{"compound": "ordered Hf0.5Zr0.5O2", "space_group": "Pc, monoclinic", "system": "C_{O}–Sr_{Hf} center, polar orthorhombic phase, Hf and Zr in alternate (001) planes, charge -1, spin 1/2, on the O site with 2 Hf and 1 Zr at a mean 2.11 Å, about C1 symmetry, nucleus: Zr with 7 O at 2.05 to 2.30 Å, 3.55 Å from the atom with the most spin", "method": "r²SCAN on HSE06 geometries", "e²qQ/h (⁹¹Zr) [MHz]": -28.5, "∫(ρ↑ − ρ↓) dV over the atom's Voronoi cell [electrons]": 0.009}
{"compound": "wurtzite AlN", "space_group": "P63mc", "system": "Ga on Al's site next to Zr on Al's site, charge 0, spin 1/2, about Cs symmetry, nucleus: Zr with 5 N at 2.06 to 2.72 Å, part of the defect and with the most spin", "method": "r²SCAN on HSE06 geometries", "remark": "not checked against measurements", "e²qQ/h (⁹¹Zr) [MHz]": -20.9}
{"compound": "ZrSiO4", "space_group": "I41/amd", "system": "F on O's site next to N on O's site, charge -1, spin 1/2, about Cs symmetry, nucleus: Zr with 7 O at 2.15 to 2.32 Å and 1 F at 2.26 Å, with the most spin", "method": "PBEsol on HSE06 geometries", "remark": "not checked against measurements; this charge is never the stable one", "e²qQ/h (⁹¹Zr) [MHz]": -33.2}
{"compound": "m-zirconia", "system": "C_{O}–Ta_{Zr} center, charge 0, spin 1/2, on the O site with 4 Zr at a mean 2.21 Å, about C1 symmetry, nucleus: Zr with 6 O at 2.04 to 2.29 Å and 1 C at 2.35 Å, 2.35 Å from the atom with the most spin", "method": "PBEsol on HSE06 geometries", "remark": "not checked against measurements; this charge is never the stable one", "e²qQ/h (⁹¹Zr) [MHz]": -19.9}
{"compound": "baddeleyite-type hafnium oxide", "system": "La_{Hf}–Zr_{Hf} center, charge +2, spin 3/2, about C1 symmetry, nucleus: Zr with 7 O at 2.05 to 2.19 Å, part of the defect, 7.86 Å from the atom with the most spin", "method": "HSE06", "e²qQ/h (⁹¹Zr) [MHz]": 11.2, "η": 0.88, "∫(ρ↑ − ρ↓) dV over the atom's Voronoi cell [electrons]": -0.027, "integrated s spin density inside the atomic PAW sphere [electrons]": -0.004, "Np↑ − Np↓ in the atom's PAW sphere [electrons]": -0.001, "atomic d spin population ρd (PAW sphere) [electrons]": -0.021}